{"compound": "gas-phase ion-pair formation e⁻ + Ir(EtCp)(C2H4)2 → Ir(EtCp)(C2H4)⁻ + C2H4⁺ + e⁻", "method": "B2GP-PLYP-D3(BJ)//ωB97X-D3(BJ)", "remark": "not checked against measurements", "reaction threshold energy from thermochemistry at 0 K [eV]": 11.70}
{"compound": "cubic C", "space_group": "Fd-3m, cubic", "system": "Au at a substitutional site, charge q = 0, 2S = 3", "method": "r²SCAN + T-matrix", "remark": "not checked against measurements; leaves out scattering by the defect's spin or reorientation", "resonance frequency for phonon scattering [THz]": 4.5}
{"compound": "one Au atom on free-standing pristine monolayer 1H-MoS2", "system": "at the transition state for passing through", "method": "r²SCAN+rVV10", "energy cost of deforming the sheet [eV]": 7.80}
{"compound": "gaseous YCl2(NCO)", "system": "name: dichloro(isocyanato)yttrium", "method": "ωB97M-V without VV10//ωB97X-D3(BJ)", "molecular dipole moment [D]": 0.72}
{"compound": "2,2,6,6-tetramethyl-3,5-heptanedione (enol) adsorbed on bare Co(0001)", "system": "intact molecule, surface coverage 0.68 nm^-2", "method": "r²SCAN+rVV10", "surface distortion energy [eV]": 0.26, "deformation energy of the adsorbate [eV]": 2.29, "interaction energy between the deformed adsorbate and the deformed surface [eV]": -4.14, "nonlocal dispersion contribution to the adsorption energy [eV]": -1.15}
{"compound": "reaction of the SiGe model cluster SiH2(GeH3)-GeH3 with HF2⁻ and NH4⁺ in water that breaks the Si–Ge bond", "system": "associative route in 1 M pre-associated etchant with 3 extra explicit solvent waters", "method": "LC-ωPBE-D3(BJ)/SMD//B3LYP-D4", "remark": "this method missed its lab check; rough, as its top isn't a saddle; ωB97M-V's barriers for Ge and SiGe are far above those from measured etch rates", "largest free energy barrier at 25 °C measured from the reactants or any preceding minimum [kJ/mol]": 107.0, "log₁₀(k_TST/s⁻¹) per bond (25 °C, [preassociated etchant] = 1 M)": -6.0}
{"compound": "shorted PbTiO3 FeCAP (P4mm phase, (001) orientation) with SrO-terminated SrRuO3(001) on both sides", "system": "17 cation planes thick, ending in TiO2, cubic perovskite SrRuO3 strained to fit the film, abrupt single-domain model, with Sn in place of all the outermost cations at its top interface", "method": "spin-polarized r²SCAN+rVV10 on geometries relaxed without spin", "remark": "not checked against measurements", "energy difference between polarization states (up minus down) [J/m^2]": 0.39}
{"compound": "a-InGaZnO4 at a low density of 5.53 g/cm³", "system": "metal with the most spin at interstitial H (charge 0; with a neutral H atom or a hole on O)", "method": "r2SCAN", "remark": "a learned potential made the glass; the isotropic part lacks core polarization; such forms are almost never the stable ones; most sites ionize in HSE06", "isotropic ⁶⁷Zn hyperfine coupling (mean over 9 sites where that is Zn) [MHz]": -48.0, "isotropic ⁶⁷Zn hyperfine coupling (lowest of 9 sites where that is Zn) [MHz]": -72.0, "isotropic ⁶⁷Zn hyperfine coupling (highest of 9 sites where that is Zn) [MHz]": -7.0, "scatter (1σ) of the isotropic ⁶⁷Zn hyperfine coupling (over 9 sites where that is Zn) [MHz]": 21}
{"compound": "aqueous-phase scission of the silicon–oxygen bond in SiF3-OSi(OH)3 (a molecular model for SiO2) by H2SO4", "system": "associative route in 1 M pre-associated etchant with 3 extra explicit solvent waters", "method": "ωB97M-V/SMD//B3LYP-D4", "remark": "this method missed its lab check", "ΔE_elec of the reactant complex vs. separated reactants [kJ/mol]": -61.2, "electronic energy of INT1 (adduct) relative to the isolated reactants [kJ/mol]": -50.0, "ΔE_el(TS2, Si–O formation) vs. separated reactants [kJ/mol]": -29.3, "electronic energy change on forming the second intermediate (an adduct) from the isolated reactants [kJ/mol]": -45.4, "ΔE_el of the H-transfer transition state TS3 vs. separated reactants [kJ/mol]": -28.6, "relative electronic energy of intermediate 3 (adduct, separated reactants as zero) [kJ/mol]": -36.9}
{"compound": "wurtzite Al0.75Sc0.25N with Si on 2.08% of the cation sites and C on 2.08% of the anion sites", "system": "stress-free, one quasi-random Al35Sc12SiCN47 cell", "method": "LDA", "remark": "not checked against measurements", "cell parameter a [Å]": 3.203, "unit-cell dimension along the c axis [Å]": 4.938}
{"compound": "In adatom on suspended graphene with a double vacancy in which 4 of the edge carbons are substituted by O", "system": "adatom at its adsorption site, supercell with 70 sheet atoms", "method": "r²SCAN+rVV10", "Φ (atom side) [eV]": 3.39}
{"compound": "TiO2:Sr,Ta (rutile, 1 Sr_Ti + 2 Ta_Ti in 8 f.u.)", "system": "lowest-energy config. found, stress = 0, SG Cm, ideal rutile axes, a ≤ b", "method": "LDA", "remark": "not checked against measurements", "lattice parameter along the a axis [Å]": 4.775, "lattice parameter b [Å]": 4.775, "length of lattice vector c [Å]": 3.041, "formula-unit volume [Å³]": 34.58, "greatest deviation of any interaxial angle from 90° [°]": 4.2}
{"compound": "RuH(PF3)2(ads) → Ru(PF3)2(ads) + H(ads) on the Ru(0001) surface", "method": "r²SCAN+rVV10//rev-vdW-DF2", "remark": "this method puts whole depositions too far uphill; a bond is so stretched that an adsorbate may be little more than its pieces; a ligand is bound by another atom than usual", "energy change of the surface reaction, each species adsorbed on its own [eV]": -0.15}
{"compound": "acetylacetone (enol) adsorbed on fluorinated bixbyite In2O3(111), with 3.4 bridging F per nm²", "system": "intact molecule, surface coverage 0.56 nm^-2", "method": "r²SCAN+rVV10", "remark": "at best metastable, as a reacted form is lower in r2SCAN+rVV10; a bond of the surface opens", "surface distortion energy [eV]": 0.77, "deformation energy of the adsorbate [eV]": 1.04, "interaction energy between the deformed adsorbate and the deformed surface [eV]": -3.57, "nonlocal dispersion contribution to the adsorption energy [eV]": -0.47}
{"compound": "cubic RuAl", "space_group": "Pm-3m, cubic", "system": "Mg substitutional on Al, rich limits from the elemental reference phases or the onset of spontaneous vacancy formation, neglecting secondary compound phases", "method": "optB86b-vdW on r²SCAN geometries", "remark": "not checked against measurements", "defect formation energy of dissolved Mg, Ru-rich chemical potentials, bulk Mg reference [eV]": 0.50, "defect formation energy of dissolved Mg, Al-rich chemical potentials, bulk Mg reference [eV]": 1.76}
{"compound": "As-for-Si substitution at the B20 CoSi(001)//O-terminated α-quartz SiO2(0001) coincidence interface", "system": "areal solute density 1/1.54 nm⁻², commensurate 8:7 surface cells, θ = 0°, ε(SiO2) = 2.9%, 1.8%", "method": "PBEsol", "remark": "not checked against measurements; an idealized interface, with no sites tried inside the SiO2; the partner has distorted; the host has moments that may be an artifact; the interface was relaxed in a higher electronic state", "energy change on moving the solute from a substitutional site in bulk CoSi to the most stable segregation site [eV]": -0.79}